| compound | space group | theory | result |
|---|---|---|---|
| Ag3V4O12 | C2, no. 5 | r2SCAN+U | bulk modulus B 54 GPa |
| AgCr3O8 | C2/m, no. 12 | r2SCAN+U | noncollinear stabilization energy relative to the most stable collinear configuration 0.6 meV per magnetic atom; energy gain of noncollinear order at fixed geometry 0.0 meV per magnetic atom; noncoplanar stabilization energy relative to the most stable coplanar or collinear spin configuration 0.0 meV per magnetic atom; E(trial's own order) − E(lowest order found, collinear or not) 0.6 meV per magnetic atom; angle between the closest noncollinear magnetic moments 72 degrees; net moment per magnetic atom from an unconstrained noncollinear calculation 0.00 μB |